Calculated properties

GAM predicts that neutral B in an interstitial position in Ru5Mo2W (Fmm2) (calculated in a cell of 32 atoms) has a density of states within about 0.4 eV of the Fermi level of 0.816 states/eV per atom.
DFT-PBEsol predicts that Mn5Si3-type Y5Si3 has a density of states within about 0.4 eV of the Fermi level of 0.677 states/eV per atom.
DFT-r2SCAN gives Pd3CoFe2(110) surface (P4/mmm) (5.6 Å thick film) a mean distance to the nearest neighbour of 2.594 Å, a distance between the film's outermost nuclei of 3.899 Å and a shortest distance between two atoms of 2.545 Å.
r2SCAN+D3(BJ) gives a free-standing 2D crystal of GaInSe3 (P21/m) (4-layer-thick film) an ionization potential of 6.24 eV.
DFT-PBEsol predicts that Cu2Al2S3Te (C2) has an energy of formation of -0.66 eV per atom.
r2SCAN+SOC gives Ag6La2Ca (P6/mmm) (remark: doubtful: it includes the strain energy of another functional's geometry) an energy of formation of -0.27 eV per atom.
DFT-r2SCAN gives a neutral Sn antisite on the Pd site (site 4 of 5) in SnPd14Sb (P4/mmm) (calculated in a cell of 32 atoms) a density of states within about 0.4 eV of the Fermi level of 0.758 states/eV per atom.
HLE17 predicts that TaAs(10-10) surface (P63/mmc) (14.4 Å thick film) has a work function of 5.30 eV.
DFT-r2SCAN predicts that In3SbTe2 (Immm) has a lattice constant a of 4.362 Å, a lattice constant b of 6.146 Å, a lattice constant c of 13.15 Å, a density of 6.794 g/cm³, a mean distance to the nearest neighbour of 3.047 Å and a shortest distance between two atoms of 3.018 Å.
optB88-vdW gives a film, in (100) orientation, of NiSiSe (~8 Å thick, outermost Se replaced by S) an ionization potential of 4.76 eV.
DFT-HSE06 gives N-site S in FeTi3N (Cmcm) (1/6 substitution) a density of states within about 0.4 eV of the Fermi level of 0.367 states/eV per atom.
optPBE-vdW gives Ta-site Mg in CuAl2-type NiTa2 (I4/mcm) (1/16 substitution) (remark: doubtful: it includes the strain energy of another functional's geometry) a substitution energy of 0.96 eV.
HSEsol gives Bi2Se3(0001) surface (R-3c) (13.0 Å thick film) (remark: doubtful: it includes the strain energy of another functional's geometry) a surface energy of 0.34 J/m².
DFT-HSE06 predicts that a neutral Ag interstitial in Ca2Pd3AgAs4 (P-4m2) (40-atom cell, from the pure elements) (remark: doubtful: it includes the strain energy of another functional's geometry) has a defect formation energy of 1.62 eV.
DFT-r2SCAN predicts that Pt5Pd3Zr4Mg4 (Cm) has a mean distance from Pd to its 11 nearest neighbours of 2.832 Å and a mean distance from Pt to its 11 nearest neighbours of 2.831 Å.
DFT-HSE06 predicts that the (100) surface of Cd2SnSiAs4 (I-4) (12.0 Å film) has a computed smallest direct gap of 1.273 eV.